Within DFT (r2SCAN), LiO12P3Ti2 [R-3c] is found to have a formation energy of -2.77 eV atom⁻¹.
BPdSc [Pmmm] was studied in DFT (r2SCAN), where its formation energy equals -0.83 eV atom⁻¹.
Within r²SCAN+rVV10, BiFO6P2 [P2_1/m] is found to have a formation energy of -2.26 eV atom⁻¹.
zinc-blende ClCu was studied in DFT (r2SCAN), where its formation energy equals -0.55 eV atom⁻¹. As measured, it has a formation enthalpy of -135 kJ/mol (298 K).
Within r²SCAN+rVV10, RhTaMoO7 [C2221] (no spin) is found to have a formation energy of -2.16 eV atom⁻¹.
Within DFT (r2SCAN), Li3ScNi2 [P4/mmm] is found to have a formation energy of -0.09 eV atom⁻¹.
CsNaPbF6 [P312] was studied in r²SCAN+rVV10, where its formation energy equals -2.61 eV atom⁻¹.
Within r²SCAN+rVV10, PtSi2P4 [P-3] is found to have a formation energy of -0.40 eV atom⁻¹.
AlCuSn2 [P2_1] was studied in DFT (r2SCAN), where its formation energy equals -0.04 eV atom⁻¹.
Within r²SCAN+U, BaFe2O6Ti [Cm] is found to have a formation energy of -2.52 eV atom⁻¹.
Within DFT (r2SCAN), La2NiCoO6 [R-3] is found to have a formation energy of -2.53 eV atom⁻¹.
H6SrTi2 [I4_1md] was studied in DFT (r2SCAN), where its formation energy equals -0.51 eV atom⁻¹.
Y3NiHfN5 [Cm] was studied in DFT (r2SCAN), where its formation energy equals -1.62 eV atom⁻¹.
Ge2MoO7 [P2_1] was studied in r²SCAN+rVV10, where its formation energy equals -1.94 eV atom⁻¹.
Within DFT (r2SCAN), wurtzite MgO is found to have a formation energy of -2.86 eV atom⁻¹. When MgO (Fm-3m) is measured, the formation enthalpy is -601.23 kJ/mol (298 K, combustion calorimetry).
Within DFT (r2SCAN), FeGe3Mn3 [P-31m] is found to have a formation energy of -0.05 eV atom⁻¹.
Ga3LaN4 [I-42m] (spin polarization neglected) was studied in DFT (r2SCAN), where its formation energy equals -0.67 eV atom⁻¹.
Within DFT (r2SCAN), Cu4O4Zr [P-1] is found to have a formation energy of -1.48 eV atom⁻¹.
S5SbScSn [P2_1/m] was studied in r²SCAN+rVV10, where its formation energy equals -0.97 eV atom⁻¹.
NaPdZn [Amm2] was studied in DFT (r2SCAN), where its formation energy equals -0.32 eV atom⁻¹.
HgMn3 [P-4m2] was studied in DFT (r2SCAN), where its formation energy equals 0.07 eV atom⁻¹.
Be5C2H2 [P6_3mc] was studied in DFT (r2SCAN), where its formation energy equals 0.13 eV atom⁻¹.
CaCo3Cu5 [P3m1] was studied in DFT (r2SCAN), where its formation energy equals -0.04 eV atom⁻¹.
Within r²SCAN+U+rVV10, GeO7W2 [P-1] is found to have a formation energy of -2.00 eV atom⁻¹.
Within r²SCAN+rVV10, Co3TiS5 [P-3m1] is found to have a formation energy of -0.83 eV atom⁻¹.
HfGeF8 [P21/c] was studied in r²SCAN+rVV10, where its formation energy equals -3.26 eV atom⁻¹.
Cu2FeF6 [P-1] was studied in r²SCAN+U, where its formation energy equals -2.08 eV atom⁻¹.
Within r²SCAN+rVV10, BiScSnO5 [Pnma] is found to have a formation energy of -2.25 eV atom⁻¹.
GeLaMn [P4/nmm] was studied in DFT (r2SCAN), where its formation energy equals -0.68 eV atom⁻¹.
As2Ba3Hf6O17Sr4V2 [I4/mmm] was studied in DFT (r2SCAN), where its formation energy equals -3.15 eV atom⁻¹.
Within r²SCAN+rVV10, OSe2Ti2 [P6_3/m] is found to have a formation energy of -1.95 eV atom⁻¹.
Within r²SCAN+rVV10, CrHfNSe2 [R-3m] is found to have a formation energy of -1.38 eV atom⁻¹.